Calculated properties

Crystal & Case & Theory & Remark & Energy of the reaction-path starting point relative to the neutral dangling bond and H$_2$ at infinite separation [eV] & Transition-state energy relative to the isolated neutral dangling bond and gas-phase H$_2$ [eV] & Energy of the reaction-path end point relative to the neutral dangling bond and H$_2$ at infinite separation [eV] & Reaction energy for infinitely separated reactants and products [eV] \\
\hline
structural model 2 of the Si(001)/SiO$_2$ interface & Si dangling bond (backed by three Si, a model of the Pb1 centre) near the interface, 1.1 Å into the Si from interface 2, total charge 0, reaction: Si• + H2 → Si-H + H & r²SCAN+rVV10 & one path at one site in one model; the released atom ends up bonded, not free; the same calculation in HSE06 missed its lab check & 0.06 & 1.04 & 0.45 & 1.32 \\